Calculated properties

Within r2SCAN, GaCaH5 (space group P21) (biaxial ε_∥ = +2%, (001) plane) is found to have a strain energy of 2.018 meV per atom and an average in-plane normal stress (+ tensile, − compressive) of 1.492 GPa.

TiZr2TaN4 (space group Pmm2) was studied in GAM, where its ΔH_f equals -0.8 eV atom⁻¹.

Ga3Rh6Zr2Hf (space group Immm) was studied in PET-MAD-S 1.6 (machine-learned potential), where its G_H equals 64.31 GPa, its Hill-averaged Young's modulus equals 172.5 GPa, its highest phonon frequency at q = 0 for the cell used in the calculation equals 221.3 cm⁻¹, its E_mix (ref. HfRh2Ga and ZrRh2Ga, both I4/mmm) equals -2.678 meV per atom, its Poisson's ratio from the Hill-averaged bulk and shear moduli equals 0.342 and its isotropic aggregate V_P equals 5.029 km/s.

Within GFN1-xTB (tight binding), Al4InP4As (space group R3m) (under uniaxial strain of +2% in the [1-100] direction) is found to have a V/N of 23 Å³/atom.

ordered Ga0.5Al0.5Sb (space group C2/m) was studied in PET-OMat-S+D3(BJ) (machine-learned potential), where its V/N equals 29 Å³/atom.

Ga4GeBi2Se (space group I-42m) was studied in SevenNet-0 (machine-learned potential), where its V/N equals 29 Å³/atom.

Zn3Mg2S2Se3 (space group R3m) was studied in HSE06, where its V/N equals 23 Å³/atom.

PbSrNa2I6 (space group R3) was studied in r2SCAN, where its lowest zone-center optical phonon frequency (negative if imaginary) equals 33.63 cm⁻¹, its average high-frequency dielectric constant equals 3.807, its direction-averaged n(0) equals 1.951 and its birefringence Δn (n_e − n_o) equals 0.004.